Simulation summary

harmonic transition-state theory on r2SCAN+rVV10//rev-vdW-DF2 predicts that the surface reaction MoI2(ads) + H(ads) → MoI(ads) + HI(ads) on Mo(321) (remark: the same calculation in rev-vdW-DF2 missed its lab check on barriers; no saddle, and the path may rise further) has a log10 of the forward rate constant in s⁻¹ at 200 °C, per site at unit coverages of -16.3, a log10 of the forward rate constant in s⁻¹ at 300 °C, per site at unit coverages of -11.1 and a log10 of the forward rate constant in s⁻¹ at 400 °C, per site at unit coverages of -7.4.
harmonic transition-state theory on RPBE//rev-vdW-DF2 predicts that CH2CHC* → CHCHC* + H* on Ru(10-15) has a base-10 logarithm of the forward reaction rate constant in s⁻¹ at 200 °C of 10.3, a base-10 logarithm of the forward reaction rate constant in s⁻¹ at 300 °C of 10.8, a base-10 logarithm of the forward reaction rate constant in s⁻¹ at 400 °C of 11.2 and a log10 of the reverse rate constant in s⁻¹ at 300 °C, per site at unit coverages of 7.4.